Calculated properties

We ran HSE12+SOC on AgSnBi (space group P42/mmc) (remark: doubtful: it includes the strain energy of another functional's geometry) and found that its total energy with respect to the F-43m-ordered phase is -7.683 meV atom⁻¹.